Ir$_{4}$BeB$_{3}$ (I4/mcm, No. 140) by DFT-PBEsol → mass per unit volume 16.08 g/cc, energy relative to the most stable decomposition products 148 meV/atom, DOS(E$_{F}$) 0.35 per eV per atom